Simulation summary

Ge3Sc2Se3Te3 (space group R3m, #160) (under 4 GPa) was studied in LDA, where its density of states within about 0.4 eV of the Fermi energy equals 0.245 states/eV per atom.
MoCu (space group Pnma, #62) was studied in PBEsol, where its density of states within about 0.4 eV of the Fermi energy equals 0.684 states/eV per atom and its relative energy vs. the Pmma polymorph equals 11.01 meV per atom.
NiPtGe4 (space group P21212, #18) was studied in SCAN, where its density of states within about 0.4 eV of the Fermi energy equals 0.372 states/eV per atom.
Pt2CoRu5Al8 (space group I4/mmm, #139) was studied in r²SCAN, where its density of states within about 0.4 eV of the Fermi energy equals 0.449 states/eV per atom.
TaNbW2Co8 (space group P3m1, #156) (uniaxial [1-100] strain of -4.5%) was studied in HSE06, where its density of states within about 0.4 eV of the Fermi energy equals 0.668 states/eV per atom, its strain energy equals 29.44 meV per atom and its stress along the uniaxial loading direction (positive for tension) equals -16.66 GPa.
Cr3Te2Se2 (space group C2/m, #12) (opposite spins on successive (010) layers) was studied in HSE06, where its density of states within about 0.4 eV of the Fermi energy equals 0.218 states/eV per atom and its maximum site-projected spin moment equals 3.571 Bohr magnetons.
Ta6W5Nb (space group Immm) (-1.5% biaxial strain in the (001) plane) was studied in r²SCAN, where its density of states within about 0.4 eV of the Fermi energy equals 0.820 states/eV per atom and its half-trace of the in-plane stress tensor (compression negative) equals -5.266 GPa.
Within MS0, Pb3Si13 (space group R3m, #160) (uniaxial strain ∥ [0001]: +3%, transverse dimensions constant) is found to have a density of states within about 0.4 eV of the Fermi energy of 0.129 states/eV per atom.
Zr3NbGa2C2 (space group P-6m2, #187) was studied in OFR2, where its density of states within about 0.4 eV of the Fermi energy equals 0.372 states/eV per atom.
Within HSE12s, MgHfPtZn (space group P4/nmm, #129) is found to have a density of states within about 0.4 eV of the Fermi energy of 0.336 states/eV per atom.
Within LDA, Pb6Cd2TeSSe6 (space group I4mm, #107) is found to have a density of states within about 0.4 eV of the Fermi energy of 0.089 states/eV per atom.
NbWSe5 (space group P21/m, #11) (+0.8% (100) biaxial strain) was studied in rev-vdW-DF2, where its density of states within about 0.4 eV of the Fermi energy equals 0.234 states/eV per atom, its strain energy equals 1.137 meV per atom and its half-trace of the in-plane stress tensor (compression negative) equals 1.107 GPa.